First-principles data

r2SCAN gives K3Rb2AuO2Te [P-4m2] a bulk modulus B0 of 24 GPa.

MACE-MPA-0 (machine-learned potential) predicts that Mg2Pd2In3 [C2/m, no. 12] has a bulk modulus B0 of 64 GPa.

MACE-MPA-0 (machine-learned potential) predicts that Mg8Au3Sn2 [Cmmm, no. 65] has a bulk modulus B0 of 46 GPa.

MACE-MPA-0 (machine-learned potential) predicts that Ti4Ni2P3 [Amm2, no. 38] has a bulk modulus B0 of 170 GPa.

PBEsol gives ordered Zn0.25Cd0.75Se2 [R-3, no. 148] a bulk modulus B0 of 61 GPa.

r2SCAN predicts that Y3MnAl3Ge2 [P-62m, no. 189] (remark: doubtful) has a bulk modulus B0 of 84 GPa.

PBEsol gives Ag3Br2Cl2 [P-1, no. 2] a bulk modulus B0 of 29 GPa.

PBEsol predicts that TaV2Ga [P4/mmm, no. 123] has a bulk modulus B0 of 186 GPa.

PBEsol predicts that NbW3Mo [Fmm2, no. 42] has a bulk modulus B0 of 285 GPa.

rev-vdW-DF2 predicts that PbSn4STe4 [I4/mmm] has a bulk modulus B0 of 41 GPa.

PET-OMAD-S (machine-learned potential) gives ordered CsK0.5Rb0.5Te3 [Cm, no. 8] a bulk modulus B0 of 16 GPa.

PBEsol predicts that TiAg2 [P6/mmm, no. 191] has a bulk modulus B0 of 131 GPa.

MACE-MPA-0 (machine-learned potential) predicts that Ag3Al4 [R-3m, no. 166] has a bulk modulus B0 of 84 GPa.

PBEsol predicts that FeSN [Pmn21] has a bulk modulus B0 of 236 GPa.

PBEsol gives Mg3RuRh2Sn3 [P-62m, no. 189] a bulk modulus B0 of 115 GPa.

r²SCAN+D3(BJ) predicts that ordered WS1.5Se0.5 [P2/m, no. 10] has a bulk modulus B0 of 60 GPa.

PBEsol gives Ba2SrBi2 [P-3m1, no. 164] a bulk modulus B0 of 27 GPa.

PBEsol gives LaZrTe3 [C2/m] a bulk modulus B0 of 50 GPa.

MACE-MPA-0 (machine-learned potential) gives YLuSc2InN5 [C2] a bulk modulus B0 of 181 GPa.

r2SCAN predicts that Co3Si [I4/mmm, no. 139] has a bulk modulus B0 of 227 GPa.

PBEsol predicts that Mn3Fe2Co2 [R-3m, no. 166] has a bulk modulus B0 of 308 GPa.

PBEsol gives SrInSn4 [Immm, no. 71] a bulk modulus B0 of 42 GPa.

BEEF-vdW predicts that ordered Ca3Si0.5Ge0.5O [Fm-3m, no. 225] has a bulk modulus B0 of 56 GPa.

MACE-MPA-0 (machine-learned potential) predicts that Pb8SeSTe6 [P-1] has a bulk modulus B0 of 40 GPa.

r2SCAN predicts that Cs2YbBrCl3 [Immm, no. 71] has a bulk modulus B0 of 21 GPa.

SevenNet-0 (machine-learned potential) predicts that AgCo2NiF8 [Cmmm, no. 65] (remark: not the ground state) has a bulk modulus B0 of 86 GPa.

PBEsol predicts that Mn5Fe2Ni3 [P4/mmm, no. 123] has a bulk modulus B0 of 190 GPa.

PBEsol predicts that Fr2NaInF6 [Fm-3m, no. 225] has a bulk modulus B0 of 36 GPa.

PBEsol gives ordered Mg0.6Hg0.4Se0.1S0.1Te0.8 [Pm, no. 6] a bulk modulus B0 of 40 GPa.

vdW-DF2 predicts that HfVSn2O8 [Immm] has a bulk modulus B0 of 177 GPa.

PBEsol gives MnFe2Ni3 [P4/nmm, no. 129] a bulk modulus B0 of 182 GPa.

EAM (force field) gives W2Mo8AlNi [P-1, no. 2] a bulk modulus B0 of 220 GPa.